Calculated properties

am-In$_{2}$O$_{3}$, O atom (bonded to 4 In; 3.91 Å from the defect) at interstitial H (charge +1; as a hydroxyl; nearest metals In at 2.5 Å, In at 2.6 Å, In at 2.7 Å, In at 2.8 Å and In at 2.9 Å) by r2SCAN (remark: such values missed their lab check; a learned potential made the glass; the sign means little, as η is near 1) → C_Q (e²qQ/h) of ¹⁷O -1.52 MHz, quadrupole asymmetry parameter η 0.90
gas-phase dissociation PdCp2⁻ (rearranged) → PdCp + Cp⁻ by ωB97M-V//ωB97X-D3(BJ) (remark: not checked against measurements; a structure keeps a stray imaginary mode) → dissociation energy D_0 1.95 eV
low-density non-crystalline InGaZnO$_{4}$ (mass density 5.53 g/cm³), O atom (neighbours Zn at 1.88 Å (which has 3 O), Zn at 1.93 Å (4 O), In at 2.01 Å (4 O); 3.39 Å from the defect) at an O vacancy (charge +2; the missing O was bonded to 2 In and 1 Zn; nearest metals Zn at 2.8 Å, In at 2.9 Å, Zn at 3.2 Å, In at 3.3 Å and Ga at 3.6 Å), broadening of 1 eV, energy axis shifted so the ZnO peak matches experiment by r²SCAN with a full core hole (remark: such values missed their lab check; a learned potential made the glass) → rising-edge energy at 0.25 Mb in the O K-edge absorption spectrum 531.15 eV, centre of gravity of the oxygen K-edge X-ray absorption spectrum over 528–548 eV 538.62 eV, O K-edge XAS peak position (1st of 3 peaks) 534.0 eV, position of the 2nd of 3 oxygen K-edge absorption peaks 537.1 eV, O K-edge photoabsorption peak location (no. 3 of 3) 541.1 eV
Ti$_{2}$CN (I4$_{1}$/amd, No. 141), iridium substitutional on nitrogen (Ir$_{N}$), ordered alloy by r2SCAN → partial charge on iridium from Bader analysis -1.33 e, μ(Ir) 0 μ_B, relaxation volume ΔV$_{rel}$ 16.8 Å³, minimum Ir-Ti distance 2.34 Å, minimum Ir-C distance 3.05 Å
[Pb(C$_{2}$HO$_{4}$)(H$_{2}$O)$_{2}$]⁺(aq), distorted seesaw, singlet, ligand bound by 2 carboxyl O, protonated at carboxyl O; ligand, in any protonation state: oxalate by B3LYP-D4/C-PCM with no outer waters → bond length r(O-H) at the H bearing the most positive charge 0.983 Å, ZPVE 223.4 kJ/mol, CN of Pb 4
amorphous indium zinc oxide with an atomic In:Zn ratio of 1:5, Zn atom (bonded to 5 O; to 4 O without the defect; 3.80 Å from the defect) at interstitial H (charge -1; as H on metal; nearest metals Zn at 1.6 Å, Zn at 1.7 Å, Zn at 2.4 Å, Zn at 2.5 Å and In at 3.1 Å) by HSE06 on r²SCAN geometries (remark: such values missed their lab check; a learned potential made the glass; usually not the lowest form at this charge) → electric quadrupole interaction constant C_Q(⁶⁷Zn) -22.0 MHz
near-surface O diffusion into the Si-terminated IrSi(011) slab, with b < a < c, the weakest-bound member of an adsorbed layer of O at 5.1 atoms/nm² (4 per cell), the others staying on the surface, from the most stable surface site into the most stable site in the first 2.15 Å beneath the surface by rev-vdW-DF2 (remark: not checked against measurements; the layer reconstructs the surface, and other reconstructions may be lower; metastable, as a structure with a displaced host atom lies lower; a whole plane shifted sideways, so it may depend on the slab's size; rough, as the saddle is mainly a motion of other atoms; the saddle leads to a state with another adatom moved) → change in the energy barrier on including zero-point energy -0.03 eV
amorphous In-Ga-Zn oxide (In:Ga:Zn = 3:2:1), In atom (bonded to 5 O at 2.05 to 2.24 Å), defect-free, quenched sample 4 by r²SCAN with semicore states (remark: such values missed their lab check, which had only other elements; a learned potential made the glass) → ¹¹⁵In nuclear quadrupole coupling constant (C_Q) 290 MHz